Computed values

Within PBEsol, Ge3As4 in Fd-3m is found to have an electronic density of states near the Fermi level (within about 0.4 eV) of 0.566 states/eV per atom. Within r2SCAN, In2RhCoO8 in P-1, #2 is found to have an electronic density of states near the Fermi level (within about 0.4 eV) of 0.390 states/eV per atom, a near-E_F spin polarization of -55.77 %, a highest zone-center phonon frequency of the computed cell of 696.9 1/cm, a largest single-site spin moment (m_max) of 1.033 μ_B and a ΔE_mix vs. P21/c RhInO4 and P21/c CoInO4 of -4.321 meV atom⁻¹. Be3Cd3S5Te in P3m1, #156 was studied in r2SCAN+D4, where its electronic density of states near the Fermi level (within about 0.4 eV) equals 0.043 states/eV per atom. Within PBEsol, SnNi10Si in C2/m, #12 is found to have an electronic density of states near the Fermi level (within about 0.4 eV) of 1.262 states/eV per atom, a near-E_F spin polarization of -14.41 %, a G_VRH of 74.68 GPa, a Young's modulus (Voigt–Reuss–Hill average) of 200.9 GPa, a highest zone-center phonon frequency of the computed cell of 318.2 1/cm and a largest single-site spin moment (m_max) of 0.164 μ_B. GaIn2BSb4 in Pmm2, #25 was studied in PBEsol+D3, where its electronic density of states near the Fermi level (within about 0.4 eV) equals 0.090 states/eV per atom. Within r2SCAN, Fe3Ni2 in I4/mmm is found to have an electronic density of states near the Fermi level (within about 0.4 eV) of 0.675 states/eV per atom, a near-E_F spin polarization of -59.16 %, a highest zone-center phonon frequency of the computed cell of 328.1 1/cm and a largest single-site spin moment (m_max) of 2.963 μ_B. When Fe0.6Ni0.4 (alloy, Fm-3m) is measured, the ordered moment is 2.44 μB (polycrystal, for Fe, 298 K, disordered, neutron scattering). NbTaB4 in Pmmm, #47 (1 + 1 superlattice) was studied in optB88-vdW, where its electronic density of states near the Fermi level (within about 0.4 eV) equals 0.335 states/eV per atom. Within r2SCAN, AlPtRuTi in I-4m2, #119 is found to have an electronic density of states near the Fermi level (within about 0.4 eV) of 0.297 states/eV per atom and a highest zone-center phonon frequency of the computed cell of 388.7 1/cm. TiBiCuS4 in Imma, #74 was studied in r2SCAN, where its electronic density of states near the Fermi level (within about 0.4 eV) equals 0.142 states/eV per atom. Pt3Se2S6 in P1, #1 was studied in LAK, where its electronic density of states near the Fermi level (within about 0.4 eV) equals 0.419 states/eV per atom. VTa5CN5 in P3m1, #156 was studied in HSE06, where its electronic density of states near the Fermi level (within about 0.4 eV) equals 0.195 states/eV per atom. Within HSE06, Zn2Au4YLa5 in I4mm, #107 is found to have an electronic density of states near the Fermi level (within about 0.4 eV) of 0.658 states/eV per atom. Within PBEsol, AuPd4Fe in Pmmm, #47 is found to have an electronic density of states near the Fermi level (within about 0.4 eV) of 0.942 states/eV per atom, a near-E_F spin polarization of -23.77 % and a largest single-site spin moment (m_max) of 3.236 μ_B. NbZr3Hf2N6 in P-62m, #189 was studied in LDA, where its electronic density of states near the Fermi level (within about 0.4 eV) equals 0.315 states/eV per atom. 4H(a)-tantalum diselenide (-1% biaxial strain in the (0001) plane) was studied in r2SCAN+D3(BJ), where its electronic density of states near the Fermi level (within about 0.4 eV) equals 0.624 states/eV per atom, its strain-induced change in total energy equals 3.136 meV atom⁻¹ and its mean biaxial stress (tension positive) equals -2.334 GPa. Ti3C2Ge MAX phase was studied in HSE06, where its electronic density of states near the Fermi level (within about 0.4 eV) equals 0.257 states/eV per atom. Within WC, WZrN2 in P-6, #174 is found to have an electronic density of states near the Fermi level (within about 0.4 eV) of 0.173 states/eV per atom. Ba2CoIr3As4 in C222 was studied in PBEsol (remark: doubtful: it relaxed to a cell whose proportions differ from the given one's by over 8%), where its electronic density of states near the Fermi level (within about 0.4 eV) equals 0.612 states/eV per atom, its G_VRH equals 42.73 GPa, its Young's modulus (Voigt–Reuss–Hill average) equals 110.2 GPa, its highest zone-center phonon frequency of the computed cell equals 261.2 1/cm, its largest single-site spin moment (m_max) equals 0.069 μ_B and its ΔE_mix vs. I4/mmm BaIr2As2 and I4/mmm BaCo2As2 equals 6.480 meV atom⁻¹. Within rev-vdW-DF2, Zr2Lu3YP6 in Amm2, #38 is found to have an electronic density of states near the Fermi level (within about 0.4 eV) of 0.271 states/eV per atom. Within r2SCAN, GaIn3Sc4Sr4 in I4mm, #107 is found to have an electronic density of states near the Fermi level (within about 0.4 eV) of 0.597 states/eV per atom. FeBe3 in P4/mmm (+0.8% uniaxial strain along [110]) was studied in WC (remark: not the ground state), where its electronic density of states near the Fermi level (within about 0.4 eV) equals 0.526 states/eV per atom and its largest single-site spin moment (m_max) equals 1.037 μ_B. Ti3ZrHf2N6 in C2/m, #12 (+1.6% uniaxial strain along [100], other dimensions held) was studied in r2SCAN+SOC, where its electronic density of states near the Fermi level (within about 0.4 eV) equals 0.394 states/eV per atom, its strain-induced change in total energy equals 3.995 meV atom⁻¹ and its uniaxial stress (+ tensile, − compressive) equals 7.389 GPa. Within LAK, tetragonal hafnium dihydride is found to have an electronic density of states near the Fermi level (within about 0.4 eV) of 0.175 states/eV per atom. Ga3Rh2Ru in P4/mmm, #123 was studied in optB88-vdW, where its electronic density of states near the Fermi level (within about 0.4 eV) equals 0.381 states/eV per atom.